DFT results

compound; symmetry; system; theory; surface energy per unit area [J m-2]
Ge₄Ir₄Na₃ (411); No. 217; -; DFT (PBEsol); 1.25
GdCu4Au; F-43m; (110) surface; DFT (r2SCAN); 1.59
perovskite LuGaO3; Pnma; (012) surface; DFT (r2SCAN); 1.60
Ga₄LiNi₃ (112̄0); No. 166; spin-unpolarized; DFT (r2SCAN); 1.00
NbSiAs; P4/nmm; (001) surface; DFT (r2SCAN); 0.93
PdS₆Ta₃ (0001); No. 182; -; r2SCAN+rVV10; 0.56
Ba₂Mg₁₇ (112̄0); No. 166; -; r2SCAN+rVV10; 0.80
K₆MnTe₄ (101̄0); No. 186; -; r2SCAN+rVV10; 0.29
NSiZr₃ (132); No. 63; -; r2SCAN+rVV10; 2.37
Bi₁₆HfO₄₀S₇ (100); No. 1; -; DFT (r2SCAN); 0.46
D022 Al₃Zr (112); -; -; DFT (r2SCAN); 1.55
Cd₃Hg₈Te₁₂Ti (001); No. 1; -; r2SCAN+rVV10; 0.31